DFT results

Q: What does DFT (PBEsol) give for neutral antisite nickel on the platinum sublattice in tetragonal PtNi3Al4 (space group I4/mmm) (32-atom cell)?
A: The density of states within about 0.4 eV of the Fermi level is 0.430 states/eV per atom.